Within r2SCAN molecular dynamics, the recoil ejection of Hf from the surface of S-substituted reconstructed clean monoclinic HfO2(001), with 2.8 S per nm² on O sites (single MD trajectory, 16.98 eV outward normal recoil of Hf (4 Hf-O, 2 Hf-S surface bonds, depth 1.16 Å below the top atom), cell area 1.06 nm², 0 K) is found to have an ejection angle from the surface normal as the HfOS clears the surface of 33 deg, an E_∥ of HfOS as it clears the surface of 0.38 eV, a rotational and vibrational kinetic energy of HfOS on leaving the surface of 0.71 eV, a total kinetic energy of the slab atoms at the moment the HfOS comes clear of 2.73 eV and a maximum atomic displacement in the slab as the HfOS clears the surface of 1.10 Å.